Computed values

Compound  Symmetry  System  Method  Remark  Result
gaseous SiH3NHSiH2  -  -  ωB97M-V//ωB97X-D3(BJ)  not checked against measurements  adiabatic electron affinity 1.45 eV
HfO2:Cd (Pca2₁, 9.38% cation-site substitution, 4.69% of O sites vacant for charge balance)  -  unstressed, one Hf29Cd3O61 special quasi-random structure, single-domain, long axis labelled 1, positive 3 along the polarization relative to the fluorite parent phase  HSE06  not checked against measurements  piezoelectric constant d33 -1.2 pm/V; piezoelectric constant d31 0.1 pm/V; piezoelectric constant d32 -2.8 pm/V; piezoelectric constant d15 4.5 pm/V; piezoelectric constant d24 7.6 pm/V; piezoelectric constant d33,f of a clamped film (along c) -2.17 pm/V
Ge(110) surface with each topmost Ge atom bonded to one H atom  -  etch step (*Ge)(*GeH)2GeH + HBr(g) → (*Ge)(*GeH)GeHBr + *GeH2 (HBr breaking the Ge-Ge chain bond), 1.36 nm² surface cell  r²SCAN+rVV10  -  Ge-Br distance at the transition state (a bond that the reaction forms) 2.95 Å; Ge-H distance at the transition state (a bond that the reaction forms) 1.72 Å; Br-H distance at the transition state (a bond that the reaction breaks) 2.20 Å; Ge-Ge distance at the transition state (a bond that the reaction breaks) 3.02 Å; lower bound on the transition state's imaginary frequency 367 cm-1
hexagonal GeO2  -  W(Ge)  DD-RSH-CAM  spin-orbit coupling matters here, and is left out; less sure for a partly filled d or f shell; the host's gap may be too wide  transition level above valence band (+2/+1) 4.68 eV; transition level below conduction band (+2/+1) 3.99 eV; transition level above valence band (+1/0) 6.28 eV; transition level below conduction band (+1/0) 2.39 eV
a regular Si-Si bond with added O near the interface of SiO2 on Si(001) (model 3)  -  1.6 Å into the Si from interface 1  HSE06  one site in one model; this method missed its lab check  isotropic Si-29 hyperfine coupling of the atom with the most spin (charge state +1) -263.7 MHz
the product complex of the gas-phase reaction MoH2Cp2 + Si(NH2)4 → MoH(NH2)Cp2 + SiH(NH2)3  -  singlet; second reactant: a molecular model of an amino group; surface modeled: silicon nitride  ωB97X-D3(BJ)  -  entropy at 298 K and 1 bar relative to the separated reactants -147.9 J/(mol K); total Hirshfeld charge on the first reactant's atoms 0.22 e
the gas-phase dissociative ionization e⁻ + GaClBr2 → GaBr2⁺ + Cl + 2 e⁻  -  -  PBE0-D3(BJ)//ωB97X-D3(BJ)  not checked against measurements  thermochemical threshold energy at 0 K 11.84 eV
Pd  Fm-3m  solute Cd on the (111) surface, unreconstructed, with the A step (close-packed, with a square microfacet), on the vicinal (557) surface with terraces 13.4 Å wide, one Cd per 8.2 Å of step, with Cd in place of a step-edge Pd atom  PBEsol  converged only to about 0.04 eV  change in the work function from the clean surface's -0.14 eV
Ru(Me-amd)(CO) adsorbed on Ru(0001) precovered with 9.8 O per nm²  -  1.02 nm² cell, Me-amd: N,N'-dimethylacetamidinate  rev-vdW-DF2  this method missed its lab check on clean surfaces  formation energy (against Ru(s), CH4(g), NH3(g), H2O(g) and H2(g)) 6.03 eV
amorphous-phase Ga2O3  -  Ga atom (bonded to 5 O; to 4 O without the defect; 2.56 Å from the defect) at interstitial H (charge -1; as a hydroxyl; nearest metals Ga at 2.6 Å, Ga at 2.6 Å, Ga at 2.8 Å, Ga at 2.8 Å and Ga at 2.9 Å)  r2SCAN  not checked against measurements; a learned potential made the glass; metals trap two of the electrons, and in HSE06 such forms are almost never as stable as charge +1; without the cell's charged background, about 0.2 eV higher per unit of positive charge; with the core hole its sign may differ  initial-state Ga 1s binding-energy shift (relative to its element's mean in the defect-free film) 0.17 eV; initial-state Ga 1s binding-energy shift (relative to the same atom without the defect) 0.01 eV
Au  Fm-3m  fully relaxed (110)[001] shear deformation  r2SCAN  past the first instability in r2SCAN  stiffness of the softest long-wavelength acoustic wave (at 10.5% shear strain) -3.7 GPa; stiffness of the softest long-wavelength acoustic wave (at 12.2% shear strain) -4.5 GPa
clean Si0.5Ge0.5(100)-p(2×2) with buckled dimers  -  C atom (in C4H10Al; bonded to 3 H and C; one of 2 alike) of reacted AlEt3 (split into C4H10Al (on Ge) and C2H5 (on Si)), 0.82 nm⁻² coverage  r²SCAN ΔSCF on r²SCAN+rVV10 geometries  not checked against measurements; one random arrangement of the alloy; other products may be lower  core-level C 1s binding-energy shift (relative to C bonded to 3 H and C in gaseous AlEt3) -0.93 eV; initial-state part of the C 1s shift (relative to C bonded to 3 H and C in gaseous AlEt3) 0.82 eV; final-state (screening) part of the C 1s shift (relative to C bonded to 3 H and C in gaseous AlEt3) -1.75 eV